With r2SCAN+rVV10, we obtain for PtKSb2 [Cmcm] an E_form of -0.48 eV per atom.

With r2SCAN+rVV10, we obtain for PbGe2I6 [R-3m] an E_form of -0.44 eV per atom.

With r2SCAN, we obtain for Sc3BO6 [Cmc21] an E_form of -3.51 eV per atom.

Calculations on β-V2N [P-31m] with r2SCAN yield an E_form of -1.09 eV per atom. Experiment gives it a formation enthalpy of -264.5 kJ/mol (298 K).

Calculations on Ta2Zr2C3 [C2/m] with r2SCAN yield an E_form of -0.87 eV per atom.

With r2SCAN+rVV10, we obtain for Ag2PtTm3 [P-3m1] an E_form of -0.73 eV per atom.

Calculations on spinel Zr2CuS4 with r2SCAN yield an E_form of -1.55 eV per atom.

Calculations on V3Mg2O8 [P63mc] with r2SCAN+U yield an E_form of -2.64 eV per atom.